monoclinic Ag1 Cu1 Ga2 Se2 Te2 in C2, F on the Se site (F(Se)) by r2SCAN+rVV10 with HSE06 band edges -> transition level above valence band (+1/-1) 0.72 eV, transition level below conduction band (+1/-1) 0.47 eV